Relaxed structures from a DFT study of Ti on Hf's site next to interstitial O in HfO2 (Pca21)

They can include metastable forms, forms that only their symmetry keeps from distorting, and reference structures, such as a clean host or a free molecule. Many lattices were held, and may come from another functional. Learned potentials proposed many of the starting structures, and made any amorphous part.

A supercell with the defect (47 Hf, 97 O and 1 Ti atoms, charge -1, net moment 1 μB), relaxed in HSE06:
145
Lattice="-5.2461 -10.0602 5.0588 -5.2461 5.0301 -10.1176 5.2461 -5.0301 -10.1176" pbc="T T T"
Hf -0.193 -1.166 -17.715
O -1.421 -4.868 -16.47
O -1.413 0.198 -16.452
O -0.73 -2.195 -15.959
O -3.309 -2.876 -15.865
Hf 0.159 -3.878 -15.251
Hf -2.453 -6.208 -15.171
Hf -2.409 -1.172 -15.148
O -3.839 -5.223 -13.911
O -1.21 -4.852 -13.948
O -3.806 -0.193 -13.905
O -1.153 0.147 -13.887
O 0.703 -2.885 -13.572
O -4.551 -7.89 -13.369
O -1.914 -7.2 -13.37
O -4.535 -2.854 -13.361
O -1.859 -2.184 -13.305
Hf 2.457 -3.876 -12.766
Hf -2.807 -8.877 -12.646
Hf -5.406 -6.198 -12.609
Hf -0.184 -6.163 -12.615
Hf -2.783 -3.858 -12.649
Hf -0.019 -1.277 -12.557
Hf -2.759 1.131 -12.627
O 1.944 -2.214 -11.659
O -4.042 -10.249 -11.382
O -1.409 -9.868 -11.396
O -4.047 -5.198 -11.367
O 1.148 -5.019 -11.362
O -1.47 -4.899 -11.424
O 3.802 -4.81 -11.421
O -4.047 -0.183 -11.386
O -1.429 0.068 -11.361
O -3.319 -7.889 -10.852
O -5.908 -7.18 -10.77
O -0.697 -7.196 -10.823
O -3.305 -2.861 -10.83
O -5.938 -2.153 -10.828
O -3.319 2.158 -10.836
O -0.579 -2.33 -10.69
Hf -2.441 -11.244 -10.145
Hf -5.071 -8.899 -10.09
Hf 0.167 -8.879 -10.1
Hf -2.451 -6.199 -10.123
Hf 2.768 -6.144 -10.125
Hf -5.074 -3.849 -10.11
Hf -2.463 -1.195 -10.077
Hf -5.084 1.191 -10.131
Ti 0.179 -3.86 -9.952
O 1.942 -3.109 -9.851
O -1.21 -9.882 -8.86
O -3.822 -5.206 -8.853
O -1.193 -4.805 -8.899
O 4.018 -4.836 -8.87
O -3.848 -0.188 -8.881
O -6.461 0.192 -8.867
O -3.786 -10.275 -8.82
O 1.343 -5.33 -8.823
O -6.448 -4.847 -8.849
O -1.224 0.184 -8.846
O -1.784 -12.335 -8.512
O -4.513 -7.872 -8.324
O 0.686 -7.928 -8.268
O -7.155 -7.219 -8.299
O -1.91 -7.174 -8.299
O 3.318 -7.198 -8.341
O -4.539 -2.86 -8.307
O -7.157 -2.179 -8.324
O -4.542 2.175 -8.328
O -1.968 -2.128 -8.243
O 0.511 -3.013 -8.014
Hf -0.192 -11.229 -7.58
Hf 2.443 -8.872 -7.582
Hf -5.411 -6.205 -7.595
Hf -0.167 -6.197 -7.582
Hf -8.038 -3.861 -7.588
Hf -2.795 -3.858 -7.578
Hf 2.399 -3.845 -7.629
Hf -5.43 -1.179 -7.606
Hf -2.793 1.173 -7.613
Hf -2.799 -8.866 -7.547
Hf -0.191 -1.178 -7.537
O -4.023 -0.212 -6.359
O 1.209 -10.258 -6.325
O -4.118 -10.051 -6.309
O -1.415 -9.885 -6.329
O -9.289 -5.223 -6.329
O -4.04 -5.205 -6.326
O 1.243 -5.247 -6.302
O -6.658 -4.848 -6.327
O -1.399 -4.843 -6.34
O -1.415 0.187 -6.33
O -3.327 2.169 -5.852
O -3.323 -7.833 -5.753
O -5.972 -7.212 -5.811
O -0.696 -7.201 -5.757
O -8.572 -2.873 -5.771
O -3.324 -2.879 -5.762
O -5.955 -2.178 -5.797
O -0.715 -12.238 -5.745
O 1.944 -2.873 -5.744
O -0.699 -2.149 -5.699
Hf 0.171 -13.921 -5.064
Hf 0.173 -8.89 -5.054
Hf -7.706 -6.199 -5.067
Hf 0.21 -3.858 -5.069
Hf -2.446 -1.191 -5.068
Hf -2.456 -11.277 -4.971
Hf -5.105 -8.847 -5.018
Hf -2.433 -6.185 -5.043
Hf -5.08 -3.845 -5.049
O -3.87 -10.29 -3.765
O -1.221 -9.864 -3.791
O -9.091 -5.219 -3.8
O -3.835 -5.207 -3.793
O -6.469 -4.842 -3.807
O -1.193 -4.834 -3.802
O -3.846 -0.233 -3.813
O -1.201 0.152 -3.822
O -7.143 -7.211 -3.293
O -4.522 -7.882 -3.236
O -1.918 -7.192 -3.224
O -4.559 -2.852 -3.239
O 0.72 -2.878 -3.231
O -1.929 -2.164 -3.23
O -1.915 -12.148 -3.055
Hf -2.799 -8.894 -2.514
Hf -5.415 -6.187 -2.538
Hf -0.169 -6.199 -2.528
Hf -2.813 -3.836 -2.522
Hf -0.168 -1.197 -2.538
O -4.035 -5.194 -1.261
O -1.42 -4.824 -1.272
O -4.039 -10.232 -1.246
O -1.406 -9.851 -1.248
O -5.934 -7.205 -0.796
O -3.323 -7.882 -0.71
O -3.353 -2.799 -0.737
O -0.713 -2.143 -0.72
Hf -2.435 -11.247 0.009
Hf -5.078 -8.86 0.017
Hf -2.448 -6.193 -0.001
O -3.823 -10.25 1.268
O -3.833 -5.223 1.264
O -4.516 -7.888 1.826
